First-principles data

At the r²SCAN+rVV10 level, the reaction B(C2H5)3(g) + NH2* → NH(B(C2H5)2)* + C2H6(g) (exchange with a surface group; the two bonds swap partners) at a surface Ga atom on otherwise H-terminated GaN(0001) (75% H coverage of the top-layer atoms, H bonded to a neighbouring Ga, lateral cell area 1.05 nm²) (remark: the surface rearranged as it relaxed) shows a ZPE correction to the forward barrier from an intermediate of -0.19 eV, a difference in zero-point energy between the transition state and the separated reactants of -0.13 eV, a change in zero-point energy on adsorption, before reaction of 0.04 eV and a ΔE_ZPE of the overall reaction, from separated reactants to separated products of -0.04 eV.
According to r²SCAN+rVV10, the ligand transfer F* + SnCl4 → Cl* + SnFCl3, which hands Cl to a top Hf atom (originally bonded to 6 F) on amorphous HfF4 (1.39 nm² cell) (remark: one site of one small amorphous model) has a zero-point correction to the activation barrier from the adsorbed state of 0.00 eV, a ΔZPE‡ (separated reactants → TS) of 0.03 eV, a ZPVE correction to the adsorption energy before reaction of 0.03 eV and a zero-point contribution to the reaction energy with reactants and products both at infinite separation of 0.00 eV.